According to r2SCAN+SOC, monoclinic InLiP$_{2}$Se$_{6}$ in No. 5 has a valence-band spin splitting of 10 meV, a magnitude of the conduction-band spin splitting of 0.00 meV and a conduction-band spin-splitting constant α of 0.15 eV Å.

At the r2SCAN+SOC level, orthorhombic RhCa$_{2}$NaO$_{4}$ in No. 65 shows a valence-band spin splitting of 0.00 meV, a valence-band linear Rashba/Dresselhaus spin-splitting coefficient of 0.00 eV Å, a magnitude of the conduction-band spin splitting of 0.00 meV and a conduction-band spin-splitting constant α of 0.00 eV Å.

According to r2SCAN+SOC, monoclinic C$_{15}$H$_{13}$NO in No. 9 has a valence-band spin splitting of 0.00 meV and a magnitude of the conduction-band spin splitting of 0.00 meV.

At the r2SCAN+SOC level, SrSnTe2 in P4/mmm shows a valence-band spin splitting of 0.00 meV, a valence-band linear Rashba/Dresselhaus spin-splitting coefficient of 0.00 eV Å, a split-off gap in the conduction band of 0.43 eV, a magnitude of the conduction-band spin splitting of 0.00 meV and a conduction-band spin-splitting constant α of 0.00 eV Å.